DFT results

At the r2SCAN level, a Sc-for-Ta substitution (Sc$_{\mathrm{Ta}}$) (site 2 of 3) in TiTa$_{5}$Al$_{2}$C$_{4}$ [P$\bar{3}$m1, trigonal] (1 in 20) shows a density of states within about 0.4 eV of the Fermi level of 0.279 states/eV per atom. At the r2SCAN level, ordered Co$_{2}$Si$_{0.75}$Ge$_{0.25}$ [Pm, monoclinic] (remark: doubtful) shows an energy of mixing from Co2Si and Co2Ge in the Pnma structure of 5.889 meV/atom. According to PBEsol, K3In2Br5 [I4/mmm] has an elastic constant C13 of 5.98 GPa, an elastic constant C33 of 41.21 GPa, an elastic constant C44 of 3.64 GPa, a Poisson's ratio (Hill average) of 0.317, a longitudinal speed of sound in a polycrystal of 2.769 km/s and a transverse speed of sound in a polycrystal of 1.434 km/s. At the PBEsol+DMFT level, a neutral Ni vacancy in Mo6PtNi [P4/mmm] (32-atom cell) shows a largest lasting moment of a d shell in the paramagnet of 0.113 μB and a largest instantaneous moment of a d shell of 1.769 μB.